Calculated properties

According to r²SCAN, Ca3Mg8Zn3 (Immm) has a mean atomic volume of 24.3 Å³ per atom.
At the r²SCAN+U level, SrBe2MnF8 (C2/m) shows a mean atomic volume of 13.1 Å³ per atom.
According to r²SCAN+rVV10, BiSb (P2/m) has a mean atomic volume of 33.5 Å³ per atom.
According to r²SCAN, CaScPt2Ga4 (Amm2) has a mean atomic volume of 17.7 Å³ per atom.